TiTaGe [#139], (001) surface plane, slab thickness = 21.2 Å
functional: r²SCAN
surface energy: 1.5 J/m^2

CdSn3Te4 [P4/mmm], (110) surface, 15.5 Å film
functional: HSE
remark: doubtful: it includes the strain energy of another functional's geometry
surface energy: 0.2 J/m^2